First-principles data

* the gas-phase reaction Ir(acac)3 → Ir(acac)2 + acac, acac: acetylacetonato: a collision-limit estimate on PBE0-D3(BJ) (remark: not checked against measurements) common logarithm of an upper bound on the high-pressure-limit rate constant in s⁻¹ at 200 °C -11.5, common logarithm of an upper bound on the high-pressure-limit rate constant in s⁻¹ at 300 °C -5.6, common logarithm of an upper bound on the high-pressure-limit rate constant in s⁻¹ at 400 °C -1.4
* the gas-phase reaction ZnCl(acac) → ZnCl + acac, acac: acetylacetonato: a collision-limit estimate on ωB97M-V//PBE0-D3(BJ) (remark: not checked against measurements) common logarithm of an upper bound on the high-pressure-limit rate constant in s⁻¹ at 200 °C -24.7, common logarithm of an upper bound on the high-pressure-limit rate constant in s⁻¹ at 300 °C -16.9, common logarithm of an upper bound on the high-pressure-limit rate constant in s⁻¹ at 400 °C -11.5
* gas-phase reaction SnMe3(SiH3) → SnMe3 + SiH3: a collision-limit estimate on CCSD(T)//PBE0-D3(BJ) (remark: not checked against measurements) common logarithm of an upper bound on the high-pressure-limit rate constant in s⁻¹ at 200 °C -12.7, common logarithm of an upper bound on the high-pressure-limit rate constant in s⁻¹ at 300 °C -7.3, common logarithm of an upper bound on the high-pressure-limit rate constant in s⁻¹ at 400 °C -3.5
* gas-phase reaction [GeI2]2 → 2 GeI2: a collision-limit estimate on r²SCAN-D4//PBE0-D3(BJ) (remark: not checked against measurements) common logarithm of an upper bound on the high-pressure-limit rate constant in s⁻¹ at 200 °C 9.1, common logarithm of an upper bound on the high-pressure-limit rate constant in s⁻¹ at 300 °C 10.8, common logarithm of an upper bound on the high-pressure-limit rate constant in s⁻¹ at 400 °C 12.1
* gas-phase reaction [Lu(OtBu)3]2 → 2 Lu(OtBu)3: a collision-limit estimate on ωB97M(2)//PBE0-D3(BJ) (remark: not checked against measurements) common logarithm of an upper bound on the high-pressure-limit rate constant in s⁻¹ at 200 °C -13.2, common logarithm of an upper bound on the high-pressure-limit rate constant in s⁻¹ at 300 °C -6.7, common logarithm of an upper bound on the high-pressure-limit rate constant in s⁻¹ at 400 °C -2.2
* gas-phase reaction AlMeF2 → AlF2 + Me: a collision-limit estimate on r²SCAN-D4//PBE0-D3(BJ) (remark: not checked against measurements) common logarithm of an upper bound on the high-pressure-limit rate constant in s⁻¹ at 200 °C -18.3, common logarithm of an upper bound on the high-pressure-limit rate constant in s⁻¹ at 300 °C -11.9, common logarithm of an upper bound on the high-pressure-limit rate constant in s⁻¹ at 400 °C -7.5
* gas-phase reaction YEtCl2 → YCl2 + Et: a collision-limit estimate on ωB97M(2)//PBE0-D3(BJ) (remark: not checked against measurements) common logarithm of an upper bound on the high-pressure-limit rate constant in s⁻¹ at 200 °C -10.6, common logarithm of an upper bound on the high-pressure-limit rate constant in s⁻¹ at 300 °C -5.4, common logarithm of an upper bound on the high-pressure-limit rate constant in s⁻¹ at 400 °C -1.8
* the gas-phase reaction Zr(GeH3)(NMe2)3 → Zr(NMe2)3 + GeH3: a collision-limit estimate on PBE0-D3(BJ) (remark: not checked against measurements) common logarithm of an upper bound on the high-pressure-limit rate constant in s⁻¹ at 200 °C -12.1, common logarithm of an upper bound on the high-pressure-limit rate constant in s⁻¹ at 300 °C -6.8, common logarithm of an upper bound on the high-pressure-limit rate constant in s⁻¹ at 400 °C -3.0
* gas-phase reaction TaCl4(dmp) → TaCl4 + dmp, dmp: 3-dimethylaminopropyl: a collision-limit estimate on CCSD(T)//PBE0-D3(BJ) (remark: not checked against measurements) common logarithm of an upper bound on the high-pressure-limit rate constant in s⁻¹ at 200 °C -13.2, common logarithm of an upper bound on the high-pressure-limit rate constant in s⁻¹ at 300 °C -7.1, common logarithm of an upper bound on the high-pressure-limit rate constant in s⁻¹ at 400 °C -2.9
* gas-phase reaction Mn(allyl)2 → Mn(allyl) + allyl: a collision-limit estimate on ωB97M(2)//PBE0-D3(BJ) (remark: not checked against measurements; a ground state's spin is unsure) common logarithm of an upper bound on the high-pressure-limit rate constant in s⁻¹ at 200 °C -8.1, common logarithm of an upper bound on the high-pressure-limit rate constant in s⁻¹ at 300 °C -3.2, common logarithm of an upper bound on the high-pressure-limit rate constant in s⁻¹ at 400 °C 0.2
* gas-phase reaction MoCl5(NCO) → MoCl5 + NCO: a collision-limit estimate on PBE0-D3(BJ) (remark: not checked against measurements) common logarithm of an upper bound on the high-pressure-limit rate constant in s⁻¹ at 200 °C 0.8, common logarithm of an upper bound on the high-pressure-limit rate constant in s⁻¹ at 300 °C 4.0, common logarithm of an upper bound on the high-pressure-limit rate constant in s⁻¹ at 400 °C 6.2
* gas-phase reaction CdEt → Cd + Et: a collision-limit estimate on ωB97M(2)//PBE0-D3(BJ) (remark: not checked against measurements; at the collision or kT/h limit) common logarithm of an upper bound on the high-pressure-limit rate constant in s⁻¹ at 300 °C 13.1
* gas-phase reaction AlBr3(AsH3) → AlBr3 + AsH3: a collision-limit estimate on r²SCAN-D4//PBE0-D3(BJ) (remark: not checked against measurements) common logarithm of an upper bound on the high-pressure-limit rate constant in s⁻¹ at 200 °C 10.8, common logarithm of an upper bound on the high-pressure-limit rate constant in s⁻¹ at 300 °C 12.0, common logarithm of an upper bound on the high-pressure-limit rate constant in s⁻¹ at 400 °C 12.7
* gas-phase reaction Zr(SiH3)(NMe2)3 → Zr(NMe2)3 + SiH3: a collision-limit estimate on CCSD(T)//PBE0-D3(BJ) (remark: not checked against measurements) common logarithm of an upper bound on the high-pressure-limit rate constant in s⁻¹ at 200 °C -12.7, common logarithm of an upper bound on the high-pressure-limit rate constant in s⁻¹ at 300 °C -7.3, common logarithm of an upper bound on the high-pressure-limit rate constant in s⁻¹ at 400 °C -3.5
* gas-phase reaction FeCpH(CO)2 → FeCpH(CO) + CO: a collision-limit estimate on PBE0-D3(BJ) (remark: not checked against measurements) common logarithm of an upper bound on the high-pressure-limit rate constant in s⁻¹ at 200 °C 0.6, common logarithm of an upper bound on the high-pressure-limit rate constant in s⁻¹ at 300 °C 3.9, common logarithm of an upper bound on the high-pressure-limit rate constant in s⁻¹ at 400 °C 6.2
* gas-phase reaction Hf(OMe)4(thf) → Hf(OMe)4 + THF, thf: tetrahydrofuran: a collision-limit estimate on CCSD(T)//PBE0-D3(BJ) (remark: not checked against measurements) common logarithm of an upper bound on the high-pressure-limit rate constant in s⁻¹ at 200 °C 12.2
* gas-phase reaction BCl(OiPr)2 → BCl(OiPr) + OiPr: a collision-limit estimate on ωB97M-V//PBE0-D3(BJ) (remark: not checked against measurements) common logarithm of an upper bound on the high-pressure-limit rate constant in s⁻¹ at 200 °C -42.6, common logarithm of an upper bound on the high-pressure-limit rate constant in s⁻¹ at 300 °C -31.5, common logarithm of an upper bound on the high-pressure-limit rate constant in s⁻¹ at 400 °C -23.8
* the gas-phase reaction Ge(allyl)2 → Ge(allyl) + allyl: a collision-limit estimate on ωB97M(2)//PBE0-D3(BJ) (remark: not checked against measurements) common logarithm of an upper bound on the high-pressure-limit rate constant in s⁻¹ at 200 °C -4.1, common logarithm of an upper bound on the high-pressure-limit rate constant in s⁻¹ at 300 °C -0.1, common logarithm of an upper bound on the high-pressure-limit rate constant in s⁻¹ at 400 °C 2.8
* the gas-phase reaction Pt(CO)3(PH3) → Pt(CO)3 + PH3: a collision-limit estimate on ωB97M(2)//PBE0-D3(BJ) (remark: not checked against measurements) common logarithm of an upper bound on the high-pressure-limit rate constant in s⁻¹ at 200 °C 9.9, common logarithm of an upper bound on the high-pressure-limit rate constant in s⁻¹ at 300 °C 11.2, common logarithm of an upper bound on the high-pressure-limit rate constant in s⁻¹ at 400 °C 12.2
* the gas-phase reaction Ta(NtBu)F3 → Ta(NtBu)F2 + F: a collision-limit estimate on ωB97M-V//PBE0-D3(BJ) (remark: not checked against measurements) common logarithm of an upper bound on the high-pressure-limit rate constant in s⁻¹ at 200 °C -50.1, common logarithm of an upper bound on the high-pressure-limit rate constant in s⁻¹ at 300 °C -38.2, common logarithm of an upper bound on the high-pressure-limit rate constant in s⁻¹ at 400 °C -29.8
* gas-phase reaction Mg(allyl)2 → Mg(allyl) + allyl: a collision-limit estimate on CCSD(T)//PBE0-D3(BJ) (remark: not checked against measurements; the program warned about an electronic state) common logarithm of an upper bound on the high-pressure-limit rate constant in s⁻¹ at 200 °C -5.0, common logarithm of an upper bound on the high-pressure-limit rate constant in s⁻¹ at 300 °C -0.8, common logarithm of an upper bound on the high-pressure-limit rate constant in s⁻¹ at 400 °C 2.1
* gas-phase reaction GaH2(OtBu) → GaH2 + OtBu: a collision-limit estimate on CCSD(T)//PBE0-D3(BJ) (remark: not checked against measurements) common logarithm of an upper bound on the high-pressure-limit rate constant in s⁻¹ at 200 °C -26.6, common logarithm of an upper bound on the high-pressure-limit rate constant in s⁻¹ at 300 °C -18.8, common logarithm of an upper bound on the high-pressure-limit rate constant in s⁻¹ at 400 °C -13.2
* gas-phase reaction Ge(OtBu)2 → Ge(OtBu) + OtBu: a collision-limit estimate on ωB97M(2)//PBE0-D3(BJ) (remark: not checked against measurements) common logarithm of an upper bound on the high-pressure-limit rate constant in s⁻¹ at 200 °C -23.5, common logarithm of an upper bound on the high-pressure-limit rate constant in s⁻¹ at 300 °C -15.9, common logarithm of an upper bound on the high-pressure-limit rate constant in s⁻¹ at 400 °C -10.5
* gas-phase reaction YCp3(NMe3) → YCp3 + NMe3: a collision-limit estimate on r²SCAN-D4//PBE0-D3(BJ) (remark: not checked against measurements; at the collision or kT/h limit) common logarithm of an upper bound on the high-pressure-limit rate constant in s⁻¹ at 300 °C 13.1